Crystal; Symmetry; Case; Method; Remark; Result
monoclinic HfO2; -; tin replacing hafnium paired with sulfur replacing oxygen (Sn_Hf–S_O), charge -2, on the O site with 3 Hf at 2.04 to 2.14 Å, atom: S with 4 Hf at 2.38 to 3.13 Å, 1 Sn at 2.65 Å and 8 O at 2.65 to 3.04 Å, part of the defect; HSE06 ΔSCF on r2SCAN geometries; such values missed their lab check, which had only other elements; S 2p core-level shift with respect to S_O in the 0 charge state -0.56 eV
unpassivated germanium (100) in the p(2×2) tilted-dimer structure; -; "C atom (bonded to N and 2 C; one of 2 alike) of intact adsorbed benzotriazole, coverage 0.78 per nm²"; r2SCAN on r2SCAN+rVV10 geometries; -; "ground-state q_Bader(C) 0.40 e; initial-state ΔBE(C 1s) range across like atoms (max − min) 0.27 eV"
pristine Ir(111) slab; -; band of the symmetric C-H stretch of CH3 bonded to Ir (one mode per cell) at the reacting site before the step Me* + H* → CH4 (earlier: CH4 dissociates at a bond to H), 1.0 nm² cell; DFT (PBEsol); -; bond length averaged over the stretching bonds 1.101 Å
bixbyite In2O3; Ia-3; nitrogen replacing oxygen (N_O), charge +2, spin 1/2, about C1 symmetry; r2SCAN on HSE06 geometries; -; "integrated spin density summed over all In sites 0.01 electrons; integrated spin density summed over all N sites 0.63 electrons; integrated spin density summed over all O sites 0.36 electrons"
α-cristobalite SiO2 (101) with a trimethylsiloxy grafting density of 2.4 nm⁻² and a surface OH density of 2.4 nm⁻²; -; "surface C atom (bonded to 3 H, and to Si of the adsorbate; 1.1 Å below the adsorbate-free surface's top heavy atom) beside reacted SiCl2 (turned into CH3Cl2Si (with CH3 from the slab, on Si)), coverage 0.61 per nm²"; r2SCAN ΔSCF on r2SCAN+rVV10 geometries; "its lab check passed, but had no case like this; one of several forms of this termination; other products may be lower"; C 1s binding energy (referenced to the vacuum level of the adsorbate-free surface, calibrated to one measured line) 288.98 eV
CH3CH2CHC* → CH3CHCHC* + H* step on the (101) face of Al/Cu-terminated θ-CuAl2; -; -; RPBE//rev-vdW-DF2; -; forward barrier Ea,fwd, referenced to the adsorbed reactant 1.13 eV
amorphous Ga-Zn-O with Ga:Zn = 1:1; -; "O atom (bonded to 1 Ga and 3 Zn; 3.04 Å from the defect) at an O vacancy (charge 0; the missing O was bonded to 1 Ga and 2 Zn; nearest metals Ga at 1.5 Å, Zn at 1.6 Å, Zn at 1.7 Å, Zn at 3.5 Å and Zn at 3.6 Å)"; LAK on r2SCAN geometries; "such values missed their lab check; a learned potential made the glass"; ¹⁷O QCC (C_Q) -2.47 MHz
S diffusion into the Si-terminated PtSi(011) surface; -; axes b < a < c, 1.3 S atoms/nm², from its most stable site up to 2.37 Å deep to that 2.37 to 4.73 Å deep; RPBE on rescaled rev-vdW-DF2 geometries; "not checked against measurements; a host atom moved far off its site; metastable, as a structure with a displaced host atom lies lower; the saddle leads to a state with a displaced host atom; not the effective barrier, as the route passes a lower minimum that would trap the atom"; saddle-point energy relative to the initial site, ZPE not included 0.81 eV
ZnO (wurtzite), Zr content 2.08% of cation sites, compensating cation vacancies 2.08% of cation sites; -; stress-free, one quasi-random Zn46ZrO48 cell, single domain; r2SCAN+rVV10; -; "clamped-ion piezoelectric constant e33 -0.62 C/m²; e33^int 2.08 C/m²; frozen-ion elastic constant C33 305 GPa"
cubic TiC; Fm-3m; cadmium replacing titanium (Cd_Ti), rich limits set by the pure elements or spontaneous vacancies, ignoring other compounds; optB86b-vdW on r2SCAN geometries; not checked against measurements; "heat of solution of bulk cadmium at the Ti-rich limit 6.76 eV; heat of solution of bulk cadmium at the C-rich limit 5.90 eV"
a free-standing (010) film of 6 cation layers cut from polar orthorhombic (Pca21) Hf0.5Zr0.5O2; -; polar axis c, Hf and Zr in alternate planes, 1×2 cell, bare; r2SCAN+rVV10; "not checked against measurements; it may have no barrier to the lower form; only metastable"; "average bond length d_avg of O coordinated to 2 metal atoms at the surface with higher E_vac 1.97 Å; mean QTAIM charge of O coordinated by 2 cations at the surface with the higher vacuum level -1.23 e; average bond length d_avg of O coordinated to 3 metal atoms at the surface with higher E_vac 2.12 Å; mean QTAIM charge of O coordinated by 3 cations at the surface with the higher vacuum level -1.35 e; average bond length d_avg of O coordinated to 4 metal atoms at the surface with higher E_vac 2.24 Å; mean QTAIM charge of O coordinated by 4 cations at the surface with the higher vacuum level -1.37 e"
pristine palladium (111) substrate; -; "C atom (bonded to O and 2 C, and to Pd of the surface; C-O 1.34 Å, C-C 1.43 to 1.49 Å, C-surface Pd 2.23 Å) of intact adsorbed acetylacetone (enol), coverage 0.95 per nm²"; RPBE ΔSCF on r2SCAN+rVV10 geometries; its lab check passed, but had no case like this; EB(C 1s) (EF = 0, calibrated to one experimental line) 285.75 eV
ZB AlN containing 16.7% beryllium and 16.7% titanium (cation basis); -; stress-free, one quasi-random Al32Be8Ti8N48 cell; HSE06 on r2SCAN+rVV10 geometries; this method missed its lab check; calculated band gap (counting any defect levels) 3.34 eV
3C-SiC; F-43m; Al on Si's site next to C on Si's site, in its lowest form at each charge; hybrid DFT (HSE06); "a charge isn't stable at this strain; not checked against measurements"; "ΔE_form at ε_vol = -1.5% (hydrostatic), q = +1, EF at VBM -64 meV; formation energy shift for q = +1 at EF = EV under -2% in-plane biaxial strain on (001), energetically preferred orientation -115 meV; formation energy shift for q = +1 at EF = EV under +2% in-plane biaxial strain on (001), energetically preferred orientation 193 meV; strain-induced shift in formation energy for the lowest-energy defect orientation, uniaxial stress along [110], -1% strain, q = +1, EF = E_VBM 10 meV"
O vacancy near the interfaces of Hf0.5Zr0.5O2 over SiO2 on Si(001); -; 1.3 Å into the amorphous SiO2 from interface 4, the lower (001) face of Si against SiO2, at a site bonded to 2 Si; hybrid DFT (HSE06); one site in one model; "total spin magnetization in charge state +1 1 μ_B; minimum silicon–silicon separation across the vacancy in the +1 charge state 3.95 Å; largest Hirshfeld atomic magnetic moment, on Si, in charge state +1 0.57 μ_B"
reaction Mo(N(CH3)2)2* → Mo(CH3NCH2)(N(CH3)2)* + H* on Si-terminated Mo5Si3(110); -; -; optB88-vdW//rev-vdW-DF2; the same calculation in rev-vdW-DF2 missed its lab check; forward barrier Ea,fwd, referenced to the adsorbed reactant 0.64 eV